Computed values

ZrGaLiCl₆ (space group P3̄1c, trigonal) by r2SCAN+rVV10 → mean Bader effective charge QB of Li 0.91 e, mean Bader effective charge QB of Ga 0.81 e, mean Bader effective charge QB of Zr 2.45 e, mean Bader effective charge QB of Cl -0.70 e
Ba₂H₃At (space group P3̄m1, trigonal) by r2SCAN meta-GGA → mean Bader effective charge QB of Ba 1.44 e, mean Bader effective charge QB of H -0.71 e, mean Bader effective charge QB of At -0.74 e
Al₄Au₄Ba (space group P4₂/nmc, tetragonal) by r2SCAN meta-GGA → mean Bader effective charge QB of Ba 1.33 e, mean Bader effective charge QB of Au -1.99 e, mean Bader effective charge QB of Al 1.66 e
Ga₃AgCa₄ (space group Pmm2, orthorhombic) by r2SCAN meta-GGA → mean Bader effective charge QB of Ca 1.34 e, mean Bader effective charge QB of Ag -1.41 e, mean Bader effective charge QB of Ga -1.32 e
PuNa₂Br₆ (space group Pnnm, orthorhombic) by r2SCAN+U → mean Bader effective charge QB of Na 0.88 e, mean Bader effective charge QB of Pu 2.13 e, mean Bader effective charge QB of Br -0.65 e
Ti6GaSn2 (space group P-62m) by r2SCAN meta-GGA → mean Bader effective charge QB of Ti 0.98 e, mean Bader effective charge QB of Ga -2.20 e, mean Bader effective charge QB of Sn -1.84 e
CuAg3Zn4 (space group P4/mmm) by r2SCAN meta-GGA → mean Bader effective charge QB of Cu -0.20 e, mean Bader effective charge QB of Ag -0.28 e, mean Bader effective charge QB of Zn 0.26 e
Y4Ir13Si9 (space group Pmmn) by r2SCAN meta-GGA → mean Bader effective charge QB of Y 1.83 e, mean Bader effective charge QB of Ir -1.37 e, mean Bader effective charge QB of Si 1.16 e
Zr3Co2In2 (space group Cmmm) by r2SCAN meta-GGA → mean Bader effective charge QB of Zr 1.26 e, mean Bader effective charge QB of Co -1.08 e, mean Bader effective charge QB of In -0.80 e
Ti3TaMo8 (space group Immm) by r2SCAN meta-GGA → mean Bader effective charge QB of Ti 1.17 e, mean Bader effective charge QB of Ta 0.36 e, mean Bader effective charge QB of Mo -0.48 e
Zr2AlGe3 (space group Amm2) by r2SCAN meta-GGA → mean Bader effective charge QB of Zr 1.35 e, mean Bader effective charge QB of Al 0.68 e, mean Bader effective charge QB of Ge -1.13 e
cubic dysprosium dihydride by r2SCAN meta-GGA → mean Bader effective charge QB of Dy 1.64 e, mean Bader effective charge QB of H -0.82 e
C₃₁H₂₆N₂O₄S₂ (space group P1, triclinic) by r2SCAN+rVV10 → mean Bader effective charge QB of C 0.18 e, mean Bader effective charge QB of H 0.04 e, mean Bader effective charge QB of O -1.20 e, mean Bader effective charge QB of N -1.29 e, mean Bader effective charge QB of S 0.36 e
NiScLiGe (space group F4̄3m, cubic) by r2SCAN meta-GGA → mean Bader effective charge QB of Li 0.83 e, mean Bader effective charge QB of Sc 1.41 e, mean Bader effective charge QB of Ni -1.01 e, mean Bader effective charge QB of Ge -1.23 e
holmium nickel borocarbide (space group I4/mmm, tetragonal) by r2SCAN meta-GGA → mean Bader effective charge QB of Ho 1.79 e, mean Bader effective charge QB of Ni -0.13 e, mean Bader effective charge QB of B 0.49 e, mean Bader effective charge QB of C -2.49 e
Mn₃MoV₂B₄ (space group Amm2, orthorhombic) by r2SCAN meta-GGA → mean Bader effective charge QB of V 1.16 e, mean Bader effective charge QB of Mo 0.63 e, mean Bader effective charge QB of Mn 0.39 e, mean Bader effective charge QB of B -1.03 e
ZnNi₂Ti₂ (space group Immm, orthorhombic) by r2SCAN meta-GGA → mean Bader effective charge QB of Ti 1.32 e, mean Bader effective charge QB of Ni -1.18 e, mean Bader effective charge QB of Zn -0.28 e
USr₂KO₅ (space group Immm, orthorhombic) by r2SCAN+U → mean Bader effective charge QB of K 0.86 e, mean Bader effective charge QB of Sr 1.59 e, mean Bader effective charge QB of U 2.74 e, mean Bader effective charge QB of O -1.35 e
AlSr₂Te₄ (space group P2₁/m, monoclinic) by r2SCAN+rVV10 → mean Bader effective charge QB of Sr 1.50 e, mean Bader effective charge QB of Al 1.98 e, mean Bader effective charge QB of Te -1.24 e
NbFe2Ir (space group P4/mmm) by r2SCAN meta-GGA → mean Bader effective charge QB of Nb 1.19 e, mean Bader effective charge QB of Fe 0.10 e, mean Bader effective charge QB of Ir -1.39 e
WEuRaKO₆ (space group F4̄3m, cubic) by r2SCAN meta-GGA → mean Bader effective charge QB of K 0.85 e, mean Bader effective charge QB of Ra 1.64 e, mean Bader effective charge QB of Eu 2.09 e, mean Bader effective charge QB of W 3.15 e, mean Bader effective charge QB of O -1.29 e
AuSbO₄ (space group Cc, monoclinic) by r2SCAN meta-GGA → mean Bader effective charge QB of Au 1.33 e, mean Bader effective charge QB of Sb 3.05 e, mean Bader effective charge QB of O -1.10 e
CsAgCeBr6 (space group P-31c) by r2SCAN+rVV10 → mean Bader effective charge QB of Cs 0.88 e, mean Bader effective charge QB of Ag 0.56 e, mean Bader effective charge QB of Ce 2.06 e, mean Bader effective charge QB of Br -0.58 e
AlPt₂Si (space group P2₁/m, monoclinic) by r2SCAN meta-GGA → mean Bader effective charge QB of Pt -1.62 e, mean Bader effective charge QB of Al 2.02 e, mean Bader effective charge QB of Si 1.23 e